Computed values

Q: What does HSE06+D3 give for a 2D sheet of Sn₃S₅Se [No. 157] (layer count 2) (remark: doubtful)?
A: The electron affinity is 4.84 eV.

Task: estimate the DFT (PBEsol) result for a Bi_Sn[0] center in In₅Sn₂Bi₄ intermetallic [No. 10] (calculated in a cell of 33 atoms).
Answer: mean outward shift of the defect site's first shell of neighbours 0.079 Å and largest shift of a host atom 0.273 Å

Q: What does PET-OMat-S (machine-learned potential) give for the (001) surface of Pd₂Ni intermetallic [No. 71] (slab thickness = 12.2 Å)?
A: The surface energy is 1.66 J/m2.

Task: estimate the DFT (PBEsol) result for the (100) surface of Cd5Se3Te2 [I-4m2] (8.8 Å film).
Answer: electron affinity 4.20 eV

Task: estimate the N12-SX result for the (100) surface of SnAgBaNaSe₄ [No. 82] (slab thickness = 14.8 Å).
Answer: calculated band gap 2.08 eV

Q: What does r²SCAN+rVV10 give for a Bi_Sn center (site 1 of 2) in zirconium tin selenide ZrSn₃Se₈ [No. 2] (1 out of 6)?
A: The lattice constant a is 3.829 Å, the lattice constant b is 6.695 Å, the lattice constant c is 13.02 Å, the mean distance from the doped site to its 6 nearest neighbours is 2.832 Å and the change in volume per atom is 1.542 %.

Task: estimate the r²SCAN+rVV10 result for Cu substituting for Cd in CdZn4O5 [I-4m2] (1 in 5) (remark: doubtful: the run may have ended in a false, metastable or unconverged electronic or spin state).
Answer: substitution energy 1.60 eV

Q: What does HSE06 hybrid DFT give for the (100) surface of TiRhPtZn intermetallic [No. 119] (slab thickness = 8.0 Å) (remark: doubtful: it includes the strain energy of another functional's geometry)?
A: The surface energy is 2.37 J/m2.

Q: What does r²SCAN+D3(BJ) give for a neutral Se interstitial in HfTiSe3Te [P21/m] (24-atom cell)?
A: The density of states within about 0.4 eV of the Fermi level is 0.287 states/eV per atom.

Task: estimate the WC result for Sb substituting for Sn in V6SnGe [Pm-3] (1 in 4).
Answer: density of states within about 0.4 eV of the Fermi level 1.308 states/eV per atom

Q: What does r2SCAN meta-GGA give for a Pd_Zr[0] center in zirconium palladium silicide Zr₂PdSi₂ [No. 127] (calculated in a cell of 40 atoms) (remark: doubtful: the average over energy may be far from the value at the Fermi level itself, and can even change the other way)?
A: The density of states within about 0.4 eV of the Fermi level is 0.404 states/eV per atom.

Task: estimate the DFT (PBEsol) result for the (11-20) surface of ZnMoN2 [P63mc] (7.2 Å film).
Answer: surface energy 2.71 J/m2

Task: estimate the HSE06 hybrid DFT result for La3BiO [R-3m].
Answer: density of states within about 0.4 eV of the Fermi level 0.867 states/eV per atom

Task: estimate the rev-vdW-DF2 result for the (001) surface of HfAg intermetallic [No. 129] (slab thickness = 13.1 Å).
Answer: work function 4.25 eV

Q: What does OFR2 give for Cr2WMoN4 [P3m1]?
A: The density of states within about 0.4 eV of the Fermi level is 0.609 states/eV per atom.

Task: estimate the DFT (PBEsol) result for a V_O[0] center (site 5 of 8) in NbTa₂SbO₁₀ [No. 8] (28-atom supercell, elemental reference states).
Answer: formation energy 2.06 eV

Q: What does MACE-MPA-0 (machine-learned potential) give for a P_C center in ordered Nb₂CSi₀.₅Ge₀.₅ [No. 187] (1 out of 8)?
A: The substitution energy is 0.63 eV.

Task: estimate the r2SCAN meta-GGA result for a V_Fe[0] center (14-fold site) in uranium iron silicide UFe₅Si₃ [No. 123] (36-atom supercell, elemental reference states) (remark: doubtful: it includes the strain energy of another functional's geometry).
Answer: formation energy 2.24 eV

Q: What does EAM (force field) give for CoNi₂Al₂ intermetallic [No. 139] (remark: doubtful: it relaxed to a cell whose proportions differ from the given one's by over 8%)?
A: The lowest optical phonon at the zone centre (negative if imaginary) is 169.6 cm⁻¹.

Task: estimate the MACE-MPA-0 (machine-learned potential) result for Pd₅Ni intermetallic [No. 155].
Answer: shear modulus (Hill average) 46.83 GPa, Young's modulus (Hill average) 127.2 GPa, elastic constant C11 217.4 GPa, elastic constant C12 139.3 GPa, elastic constant C13 93.04 GPa and elastic constant C33 259.0 GPa

Task: estimate the r2SCAN meta-GGA result for a Zr_Hf center in hafnium titanium nitride HfTi₅N₅ [No. 12] (1 out of 4) (remark: doubtful).
Answer: substitution energy 0.18 eV

Q: What does r2SCAN meta-GGA give for the (100) surface of Ba2Mg6In [C2/m] (21.2 Å film)?
A: The work function is 2.61 eV.

Q: What does HSEsol give for the (112̄0) surface of ordered In₀.₈Ga₀.₂As₀.₂Sb₀.₈ [No. 160] (slab thickness = 9.0 Å) (remark: doubtful: this k-mesh is coarse for a metal)?
A: The electron affinity is 3.77 eV.

Task: estimate the HSE06 hybrid DFT result for a Vac_Si[0] center (next to 2 Si, 2 Ti and 2 V) in titanium tantalum vanadium silicide TiTa₂VSi₈ [No. 5] (calculated in a cell of 36 atoms).
Answer: density of states within about 0.4 eV of the Fermi level 0.296 states/eV per atom

Q: What does r²SCAN+SOC give for a Ta_Lu center in Lu₂Si₂O₇ [No. 12] (25% Ta substitution)?
A: The net spin moment of the cell is 1.951 μB, the largest spin moment on one atom is 1.373 μB and the largest orbital moment on one atom, in size is 0.168 μB.

Task: estimate the DFT (PBEsol) result for an Al_Co center in cerium cobalt boride CeCo₃B₂ [No. 191] (1 out of 18).
Answer: density of states within about 0.4 eV of the Fermi level 0.776 states/eV per atom

Task: estimate the r2SCAN meta-GGA result for RhCu5 [R32].
Answer: density of states within about 0.4 eV of the Fermi level 0.496 states/eV per atom

Task: estimate the r²SCAN+SOC result for a Co_Ni center in Ru₃NiAl₄ intermetallic [No. 47] (1 out of 4).
Answer: density of states within about 0.4 eV of the Fermi level 0.591 states/eV per atom

Q: What does MACE-MPA-0 (machine-learned potential) give for FeCoGa intermetallic [No. 107]?
A: The shear modulus (Hill average) is 53.99 GPa, the Young's modulus (Hill average) is 145.3 GPa, the elastic constant C11 is 170.0 GPa, the elastic constant C12 is 138.9 GPa, the elastic constant C13 is 152.9 GPa and the elastic constant C33 is 201.1 GPa.

Q: What does r2SCAN meta-GGA give for the (110) surface of Pd₅Ag₄Zn intermetallic [No. 123] (slab thickness = 6.0 Å)?
A: The work function is 4.79 eV.

Q: What does r2SCAN meta-GGA give for Pt substituting for Ir (6-fold site) in La3Ir7Pd2 [C2/m] (1 in 21)?
A: The density of states within about 0.4 eV of the Fermi level is 0.724 states/eV per atom.

Task: estimate the DFT (PBEsol) result for the (001) surface of Ga2Al3N5 [I4/mmm] (10.3 Å film).
Answer: ionization potential 4.96 eV